Simulation summary

formula  space group  method  result
CsCoAmSe3  Cmcm  HSE06  theoretical smallest direct band-gap energy Eg,dir 1.38 eV
As2SO6  P21212  HSE06  theoretical smallest direct band-gap energy Eg,dir 6.02 eV; theoretical Eg (with SOC) 5.74 eV
Na3Sr2PaO6  C2/m  HSE06  theoretical smallest direct band-gap energy Eg,dir 5.39 eV; theoretical Eg (with SOC) 5.07 eV; theoretical smallest direct gap including spin–orbit coupling (SOC) 5.14 eV
MgCd3Te4  Amm2  HSE06  theoretical smallest direct band-gap energy Eg,dir 1.92 eV; theoretical Eg (with SOC) 1.63 eV; theoretical smallest direct gap including spin–orbit coupling (SOC) 1.63 eV
CuCd2NpO6  C2/m  HSE06  theoretical smallest direct band-gap energy Eg,dir 2.86 eV
C12H6F4  P-1  HSE06  theoretical smallest direct band-gap energy Eg,dir 3.57 eV; theoretical Eg (with SOC) 3.55 eV
K2AgAuTe2  P-6m2  HSE06  theoretical smallest direct band-gap energy Eg,dir 0.18 eV; theoretical Eg (with SOC) 0.00 eV
Y2BrCl2  C2/m  r2SCAN+rVV10  theoretical smallest direct band-gap energy Eg,dir 0.97 eV